First-principles data

## Co4LuY3 (Cm), at 7.5 GPa
HSEsol results
remark: doubtful: it relaxed to a cell whose proportions differ from the given one's by over 8%
electronic DOS in a window of about ±0.2 eV centered on the Fermi energy: 0.381 states/eV per atom

## Ni2CuSn (I4/mmm), +2% biaxial strain in the (001) plane, other dimensions held
hybrid DFT (HSE06) results
remark: doubtful: it relaxed to a cell whose proportions differ from the given one's by over 8%
electronic DOS in a window of about ±0.2 eV centered on the Fermi energy: 0.409 states/eV per atom
average band velocity magnitude at EF: 8.191 10⁵ m/s
strain energy Es: 9.859 meV/atom
⟨σ∥⟩ (tension positive): 5.687 GPa

## CdMgPd3Si (R3m), uniaxially strained by -1.6% along [1-100]
DFT (r2SCAN) results
electronic DOS in a window of about ±0.2 eV centered on the Fermi energy: 0.197 states/eV per atom
strain energy Es: 2.043 meV/atom
σ (uniaxial, tension positive): -2.517 GPa

## cobalt monosilicide (Pnma)
r2SCAN-L results
electronic DOS in a window of about ±0.2 eV centered on the Fermi energy: 0.532 states/eV per atom

## P2Rb4Sn (R-3m)
optB88-vdW results
electronic DOS in a window of about ±0.2 eV centered on the Fermi energy: 1.333 states/eV per atom

## Au2In2BiSb (P-4m2), +1% biaxial strain in the (001) plane
hybrid DFT (HSE06) results
electronic DOS in a window of about ±0.2 eV centered on the Fermi energy: 0.310 states/eV per atom
strain energy Es: 1.972 meV/atom
⟨σ∥⟩ (tension positive): 0.923 GPa

## TiTa2Nb3 (P4/mmm), -3% uniaxial strain along [110]
DFT (PBEsol) results
electronic DOS in a window of about ±0.2 eV centered on the Fermi energy: 1.615 states/eV per atom
strain energy Es: 4.930 meV/atom
σ (uniaxial, tension positive): -2.942 GPa

## AsGaGe (R-3m), using the GaGeSb cell parameters
DFT (r2SCAN) results
electronic DOS in a window of about ±0.2 eV centered on the Fermi energy: 0.037 states/eV per atom

## MgRhZn (Amm2), +3% biaxial strain in the (100) plane, other dimensions held
DFT (PBEsol) results
electronic DOS in a window of about ±0.2 eV centered on the Fermi energy: 0.266 states/eV per atom
strain energy Es: 21.64 meV/atom
⟨σ∥⟩ (tension positive): 7.391 GPa

## anti-ThCr2Si2-type BiEr2O2
PBEsol+SOC results
electronic DOS in a window of about ±0.2 eV centered on the Fermi energy: 1.906 states/eV per atom
maximum local spin moment: 2.563 Bohr magnetons
largest single-atom μ_orb (magnitude): 3.838 Bohr magnetons

## AgCo2Zr2 (Immm)
hybrid DFT (HSE06) results
remark: doubtful: it relaxed to a cell whose proportions differ from the given one's by over 8%
electronic DOS in a window of about ±0.2 eV centered on the Fermi energy: 0.532 states/eV per atom
near-EF spin polarization: -7.89 %
maximum local spin moment: 1.711 Bohr magnetons

## LaPdSi (P-6m2)
DFT (PBEsol) results
electronic DOS in a window of about ±0.2 eV centered on the Fermi energy: 0.791 states/eV per atom
average band velocity magnitude at EF: 3.625 10⁵ m/s
polycrystalline shear modulus in the Voigt-Reuss-Hill approximation: 23.73 GPa
E_Hill: 65.88 GPa
elastic tensor component C11: 153.8 GPa
elastic tensor component C12: 101.1 GPa